{"formula": "AlN(10-10), clean surface", "case": "gain peak (mostly the rock of CH3 bonded to N; the 2nd highest in wavenumber of 3 such) in the infrared difference spectrum (after less before, reacting groups only, field normal to the surface, 20 cm-1 line width) of the step Hf(NMe2)4 → Hf(NMe2)3* + NMe2*, in-plane cell area of 0.9 nm²", "xc": "r2SCAN+rVV10", "remark": "not checked against measurements; the product may have lower forms", "IR intensity gain per cell, expressed as a single line of equal peak height [km/mol]": 2.4}
{"formula": "Ge(111) with a full monolayer of H in on-top sites", "case": "gain peak (mostly the umbrella of CH3 bonded to Si) in the infrared difference spectrum (after less before, reacting groups only, field normal to the surface, 20 cm-1 line width) of the step Ge-H* + SiMe3(NMe2) → Ge-SiMe3* + HNMe2, in-plane cell area of 1.2 nm²", "xc": "r2SCAN+rVV10", "remark": "not checked against measurements; the product may have lower forms", "IR intensity gain per cell, expressed as a single line of equal peak height [km/mol]": 1.9}